Calculated properties

[r2SCAN, from the Fermi surface] diniobium nitride (Pnnm): directionally averaged Drude plasma energy = 5.21 eV
[r2SCAN+rVV10] bismuth bromide (C2/m): average electron effective mass = 0.73 m0
[r2SCAN] Ba3W2O9 (R-3m) (remark: without LO-TO splitting): highest optical phonon frequency at Γ = 868 cm-1
[HSE06 with spin-orbit coupling] GaGeTe (R-3m): calculated energy gap = 0.8 eV
[r2SCAN+D4] yttrium gold chloride YAu₂Cl₇ (P1), no spin: formation enthalpy = -1.3 eV per atom
[HSE06] NaSn2F5 (P-1): calculated energy gap = 4.1 eV
[HSE06+D3] rubidium sodium telluride RbNaTe (P4/nmm): calculated energy gap = 3.0 eV
[PBEsol, for the best-conducting or the mean polarisation] Ti2Au2Al (I4/mmm), wavelength: 300, thickness: 10 (remark: above a zero of ε1 at 0.54 eV that is too damped to count): lowest plasmon energy for the most conductive or the average polarisation = 14.43 eV
[r2SCAN] Li₇BaZn₄ intermetallic (P3̄m1): formation enthalpy = -0.1 eV per atom
[HSE06+D3] stibioclaudetite (SbAsO₃) (remark: without LO-TO splitting): highest optical phonon frequency at Γ = 828 cm-1
[r2SCAN] potassium iodide (P6₃/mmc): r2SCAN high-frequency relative permittivity = 2.30; vs experiment: KI (NaCl structure, Fm-3m): electronic permittivity = 2.69 (square of refractive index)
[phonons alone in r2SCAN, at 300 K] MgPtH (P4/mmm): mean free path of conduction electrons at room temperature with the r2SCAN meta-GGA = 21.1 nm
[Boltzmann equation in r2SCAN] La₂OC₂N₄ (C2/c), temperature: 300: average lattice thermal conductivity at room temperature (r2SCAN) = 3.33 W/m·K, r2SCAN BTE phonon thermal conductivity κ_ph in the direction of poorest heat conduction at room temperature = 3.07 W/m·K, max-to-min anisotropy ratio of the phonon thermal conductivity at room temperature from r²SCAN BTE calculations = 1.18, average phonon linewidth-to-frequency ratio at room temperature from the Boltzmann transport equation with r2SCAN = 2.6 %, off-diagonal fraction κ_OD/κ_L at room temperature (BTE, r2SCAN) = 9 %
[r2SCAN+rVV10] PbCaSb₂I₄ (P3m1): average volume per atom = 39 Å³/atom
[r2SCAN+rVV10] terbium oxychloride (R3̄m) (remark: 4f moments left out): total magnetic moment per area of an isolated single layer = 0 μB per nm²
[vdW-DF-cx] Zr3I4Br2 (Cm): net magnetic moment μ = 0.0 μB/atom
[r2SCAN+rVV10] scandium zirconium rhenium carbide Sc₄ZrRe₂C₇ (Cmmm): Drude plasma energy (maximum over directions) = 3.50 eV, ratio of the largest to the intermediate principal plasma frequency = 1.1
[r2SCAN] strontium lead oxide Sr₃PbO₄ (Fmm2): average electron effective mass = 1.03 m0
[r2SCAN] Ga₂Ca₄As₂S₃ (R3m): formation enthalpy = -1.6 eV per atom
[r2SCAN+rVV10] ordered CsTe₀.₅Se₁.₅ (Cm): average volume per atom = 41 Å³/atom
[r2SCAN] lithium silver antimonide Li₉Ag₃Sb₄ (P4̄3m): density = 5.05 g/cm3, energy above the lowest-energy combination of other phases = 3 meV per atom, cohesion energy = 2.62 eV per atom
[r2SCAN] cesium lithium oxide Cs₆LiO₂ (Cmmm): average volume per atom = 54 Å³/atom
[r2SCAN, of the electrons alone, at long wavelengths] Zn₃PI₃ (Pm): n_max − n_min = 0.038, index of refraction (n) = 2.340
[r2SCAN] Zr₃CdAl intermetallic (Cmmm): α²F-weighted log-average phonon energy from r2SCAN = 11.5 meV, r2SCAN London penetration depth λ_L in the clean limit = 93 nm, intrinsic coherence length ξ_0 = 47 nm, superconducting gap variation over the Fermi surface (r2SCAN) = 140 %, twice the first moment of the Eliashberg function α²F(ω) in r2SCAN = 188 meV²
[r2SCAN+rVV10] lanthanum nickel iridium silicide La₂NiIrSi₂ (Imm2): net magnetic moment μ = 0.0 μB/atom
[r2SCAN] Li3ScBr6 (C2/m) (remark: without LO-TO splitting): highest optical phonon frequency at Γ = 323 cm-1
[vdW-DF3-opt2] potassium fluoride KF₅ (Fmm2): net magnetic moment μ = 0.0 μB/atom
[r2SCAN] CsK₂ intermetallic (P6₃/mmc): ρ(300 K) = 10 micro-ohm cm
[HSE06] zinc phosphorus triselenide (R3̄): calculated min. direct gap = 2.39 eV
[r2SCAN] Sc2BiSb (R-3m): bandwidth of hyperbolic dispersion = 0.00 eV, chroma C* = 3, CIELAB L* = 73, colour coordinate a* = 1, b* value = -3, minimum ħω_p over polarizations = 2.57 eV
[r2SCAN+rVV10] SrS₅O₁₆ (P1): net magnetic moment μ = 0.0 μB/atom
[r2SCAN+rVV10] Na₂SbAsSe₄ (P1): density = 4.37 g/cm3, energy above the lowest-energy combination of other phases = 9 meV per atom, cohesion energy = 3.05 eV per atom